DFT results

crystal  space group  case  measured  method  remark  result
In5Sn  R32  -  -  r2SCAN  -  ΔEf 0.1 eV per atom
GeTaVS6  -  ultrathin sheet, constrained to the SnTaVS6 lattice  -  PBEsol  -  ionization potential 5.7 eV
NiReP  F-43m  -  -  PBEsol  doubtful: differences from other cells or methods may come from unequal k-meshes, smearings or other settings  frequency of the lowest Γ-point optical mode (negative values denote imaginary frequencies) 129.8 cm⁻¹
ordered Sn0.5Ge0.25Si0.25  P3m1  +1.5% (0001) biaxial strain  -  LAK  -  atomic volume 30 Å3/atom
ordered Sn0.125Si0.375Ge0.5  P-43m  -  -  revTPSS  -  atomic volume 23 Å3/atom
ordered W0.5Mo0.5SeTe  P3m1  +1.5% [11-20] uniaxial strain  -  rev-vdW-DF2  -  cell parameter a 3.423 Å; c-axis length 13.55 Å; calculated density 8.294 g/cm^3; mean NN distance 2.610 Å; smallest first-neighbour distance of tungsten 2.559 Å; longest W bond length in the first coordination shell 2.732 Å
NiRuGe4  R-3m  -  -  r2SCAN  -  ΔEf -0.1 eV per atom
Ni3SO6  R3  -  -  PBEsol  not the ground state  atomic volume 9 Å3/atom
λ-Ta2O5  Pbam  at 10 GPa  Ta2O5 (phase not stated) at ambient pressure: band gap = 4.2 eV (300 K)  PBEsol  -  calculated energy band gap 2.2 eV
BaKF3  Pm-3m  -  -  AM05  -  atomic volume 20 Å3/atom
MoTiTe4  P-6m2  [1-100]–[11-20] shear strain: +0.75%  -  LDA  -  DOS within ~0.2 eV of EF 0.362 states/eV per atom
ZnMnO2  P3m1  -  -  PBEsol  not the ground state  cell parameter a 3.300 Å; c-axis length 10.62 Å; calculated density 5.050 g/cm^3; mean NN distance 2.005 Å; smallest first-neighbour distance of oxygen 1.984 Å; longest O bond length in the first coordination shell 2.045 Å
NbTaO5  Pm  +2% (010) biaxial strain  -  LDA  doubtful  orientationally averaged effective hole mass (harmonic average) 2.131 m0
AlGaO3  Cm  at 20 GPa  -  PET-OMat-S (machine-learned potential)  -  atomic volume 9 Å3/atom
ZnSn2CaO4  P4mm  -  -  r2SCAN+rVV10  -  calculated Eg^dir 2.018 eV
Si2GeO6  C222  +3% biaxial strain in the (001) plane  -  PBE+D3(BJ)  -  calculated energy band gap 4.3 eV